formula & system & functional & remark & energy change on adsorption of the intact molecule (negative if bound) [eV] \\
\hline
clean tungsten (110) surface & H2O adsorbed on a full inhibitor layer of chlorotrimethylsilane (bound by SiMe3Cl → SiC3H9* + Cl*; 2.0 per nm²), slab cell with a surface area of 1.48 nm² & optB88-vdW//r2SCAN+rVV10 & r2SCAN+rVV10 missed its lab check on layers' densities and losses; includes a rearrangement of the surface & -0.55 \\